According to rev-vdW-DF2 with spin-orbit coupling, a MoS2 multilayer of 6 layers in the AbA BcB CaC BcB AbA BcB stacking order (sites lettered from the bottom, anions in capitals) (remark: not checked against measurements) has a fraction of the VBM state localized on layer 6 from the bottom of 1 %, an energy of the conduction band bottom at 0.56 of the Γ-to-K line with the top-side vacuum level set to zero of -4.616 eV, a proportion of the conduction-band-edge state localised in layer 1 from the bottom of 5 %, a proportion of the conduction-band-edge state localised in layer 2 from the bottom of 10 %, a proportion of the conduction-band-edge state localised in layer 3 from the bottom of 14 % and a proportion of the conduction-band-edge state localised in layer 4 from the bottom of 26 %.
According to r2SCAN on HSE06 geometries, the Zn-Zn pair (ZnGa–ZnGa) in α-GaN (charge 0, spin 1, about Cs symmetry, nucleus: Zn with 4 N at 1.99 to 2.06 Å, part of the defect, 2.06 Å from the atom with the most spin, mean of 2 alike) (remark: probably depends on the cell's size; the isotropic part lacks core polarization) has a ⁶⁷Zn Fermi contact parameter a of -22.3 MHz and a ⁶⁷Zn anisotropic hyperfine constant b (A∥ = a + 2b) of 2.49 MHz.
At the HSE06 on r2SCAN geometries level, an O atom (bonded to 2 In and 1 Ga; to 3 In and 1 Ga without the defect; 3.66 Å from the defect) at interstitial H (charge -1; as a hydroxyl; nearest metals Ga at 2.5 Å, Ga at 2.6 Å, In at 2.7 Å, In at 3.2 Å and Ga at 3.2 Å) in amorphous In-Ga oxide (In:Ga = 1:2) (remark: such values missed their lab check; a learned potential made the glass; metals trap two of the electrons, and in HSE06 such forms are almost never as stable as charge +1) shows a ¹⁷O C_Q of 5.70 MHz.
At the rev-vdW-DF2 level, Cu(C2H4) on the Al/Cu-terminated (101) facet of the θ phase of CuAl2 shows a q_ads (Bader) of -0.62 e, a work function change upon adsorption at one adsorbate per 1.41 nm² of -0.37 eV and an ω_max of the adsorbate (harmonic) of 3142 cm^-1.
At the hybrid DFT (HSE06) level, oxygen vacancy (V_O) in the vicinity of the HfO2/GaN(0001) interface (3.3 Å into the amorphous HfO2 from interface 1, the Ga face, (0001), of GaN against HfO2, at a site bonded to 4 Hf, Fermi level at the VBM of GaN, against O2 molecules) (remark: one site in one model; not converged with the cell's size; not checked against measurements) shows an E_f (q = 0) of 6.41 eV and an E_f (q = -2) of 13.93 eV.
According to rev-vdW-DF2, the reaction Mo((CH3)3CN)2Cl2* → Mo((CH3)3CN)2Cl* + Cl* on Mo(110) precovered with 3.4 C2H5 per nm² (1.75 nm² cell) (remark: the saddle has no imaginary mode on a rigid slab) has a Mo-Cl bond length in the transition state (breaking bond) of 3.81 angstrom, a q_ads(TS), net Bader charge of -1.91 e and a ΔE_ZPE‡ for the forward reaction of 0.01 eV.
At the DFT (PBEsol) level, a single Mn adatom at a close-packed step of Au(100) shows an adatom energy at the step bottom relative to the terrace of -0.255 eV.
According to DFT (PBEsol), the band of the N-C stretch of CH3 bonded to N (mixed with the N-C stretch of CH2 bonded to C and N; the higher in wavenumber of 2 such; 3 modes per cell) at the reacting site after the step O-H* + Hf(NEtMe)4 → O-Hf(NEtMe)3* + HNEtMe on Ge(100)-(2×1) with 0.5 ML OH and 0.5 ML H (one of each on every dimer, OH all on one side of the row) (1.3 nm² cell) (remark: not checked against measurements; the product may have lower forms; rough, from few k-points) has an in-plane IR intensity per cell (x + y) of 140 km/mol.
At the PBEsol (partly with r2SCAN force constants) + T-matrix and Boltzmann transport level, Se on O's site in monoclinic HfO2 (P21/c) (threefold O site, neutral, Se relaxed off the site, averaged over directions) (remark: the same calculation in r2SCAN missed its lab check; the host's anharmonic force constants fit less well than usual) shows a critical defect density nc for a 10% loss of lattice thermal conductivity (LTC) at 300 K of 4e+19 cm⁻³ and a critical defect density nc for a 50% loss of lattice thermal conductivity (LTC) at 300 K of 6.4e+20 cm⁻³.
According to r2SCAN+rVV10 with HSE06 band edges, an Al interstitial (Al_{i}) in zincblende CdTe (F-43m) (remark: a lower state may be missing; spin-orbit coupling matters here, and is left out; a charge may not be stable; the guest may have taken a host atom's site) has an ε(3+/2+) − Ev of 0.69 eV, an Ec − ε(3+/2+) of 0.88 eV, an ε(2+/+) − Ev of 0.80 eV and an Ec − ε(2+/+) of 0.78 eV.
According to r2SCAN+rVV10, the reaction O-H* + Si2Cl6 → O-Si(SiCl3)Cl2* + HCl (first ligand exchange; SiCl3 = trichlorosilyl) on dried amorphous SiO2, with strained, exposed Si and 1.4 free OH per nm² (1.45 nm² cell) (remark: one patch of a glass that a learned potential made) has a net change over the step in the simulation cell's out-of-plane dipole (positive outwards, initial surface to final surface, any gas-phase product removed) of 0.06 e Å.
At the LAK on r2SCAN geometries level, an O atom (bonded to 2 Ga and 1 Zn; 2.80 Å from the defect) at an O vacancy holding one H (charge +1; as H on metal; the missing O was bonded to 3 Ga; nearest metals Ga at 1.7 Å, Ga at 1.8 Å, Ga at 2.6 Å, Ga at 3.3 Å and Ga at 3.4 Å) in amorphous Ga-Zn oxide (Ga:Zn = 5:1) (remark: such values missed their lab check; a learned potential made the glass; includes a lasting rearrangement of the glass) shows a ¹⁷O C_Q of 5.35 MHz.
According to optB86b-vdW on r2SCAN geometries, dissolved Mo in TiSi2 (Cmcm) (rich limits set by the pure elements or spontaneous vacancies, ignoring other compounds) (remark: the same calculation in r2SCAN missed its lab check) has an equilibrium activation energy for diffusion by the Ti vacancy mechanism, relative to its most stable site (Ti-rich limit) of 8.54 eV and an equilibrium activation energy Q for diffusion via Ti vacancies in the Si-rich limit, measured from its lowest-energy site of 6.03 eV.
According to PBE0-D3(BJ)/SMD//B3LYP-D4, NH3-assisted hydrolysis of the Si–H bond of the silicon cluster model Si(SiH3)F2-H in aqueous solution (3 further explicit waters, etchant at 1 mol/L, associative path) (remark: this method missed its lab check) has a reactant-complex free energy at 25 °C, referenced to the free reactants of 25.9 kJ mol⁻¹, a relative Gibbs free energy of TS1 (Si-O bond forming and 2 H transfers, 25 °C, separated reactants set to zero) of 20.7 kJ mol⁻¹, a G_rel of the intermediate (adduct, 25 °C, separated reactants as reference) of -20.6 kJ mol⁻¹, a free energy of the Si–H cleavage/H-transfer transition state TS2 at 25 °C relative to the reactants at infinite separation of 29.6 kJ mol⁻¹ and a relative Gibbs energy of the post-reaction complex (25 °C, separated reactants as zero) of -93.3 kJ mol⁻¹.
At the LAK on r2SCAN geometries level, an O atom (bonded to 1 In, 1 Ga and 1 Zn; 2.91 Å from the defect) at an O vacancy with one H 2.9 Å away (charge -1; as H on metal; the missing O was bonded to 1 Ga and 3 Zn; the metals nearest to the vacant site are Zn at 1.7 Å, Ga at 1.7 Å, Zn at 1.7 Å, Zn at 2.6 Å and Zn at 2.9 Å) in amorphous 1:3:6 indium-gallium-zinc oxide (remark: such values missed their lab check; a learned potential made the glass; metals trap two of the electrons, and in HSE06 such forms are almost never as stable as charge +1) shows a ¹⁷O C_Q of 4.58 MHz.
According to DFT (r2SCAN), the O-S pair (both atoms off-center substitutionals on Ir sites) in cubic Ir (Fm-3m) (108-site supercell, 2.92 Å apart, on lattice sites 2.72 Å apart, sharing no host neighbours, O beside 3 Ir, S beside 4 Ir) has a d_min(S-Ir) of 2.30 angstrom and an offset Δr(S) from the lattice site of 0.63 angstrom.